Compound & Theory & Calculated band gap [eV] \\
\hline
cubic SnCsBr$_{3}$ & HSE06@PBE & 0.79 \\